Calculated properties

Task: estimate the DFT (r2SCAN) result for Co5Ga4Ge in P4/mmm.
Answer: net spin moment 0.11 μ_B/atom